Computed values

| Formula | System | Theory | Remark | Stable charge state with the Fermi level at the VBM of orthorhombic Hf0.5Zr0.5O2 [e] | Favoured charge state with the Fermi level at the conduction band edge of orthorhombic Hf0.5Zr0.5O2 [e] |
|---|---|---|---|---|---|
| O-vacancy defect near the Hf0.5Zr0.5O2(100) (orthorhombic)/SiO2 (amorphous) interface | z = 5.7 Å into amorphous SiO2, with z = 0 at interface 1 | TASK | one site in one model; shallow levels aren't counted; includes a wider rearrangement of the stack | 2 | 0.00 |
| an O vacancy near the interface of orthorhombic Hf0.5Zr0.5O2(100) on amorphous Al2O3 | 0.0 Å into the amorphous Al2O3 from interface 1 | HSE06 hybrid DFT | one site in one model; shallow levels aren't counted; a lower structure may be missing | 2 | -1 |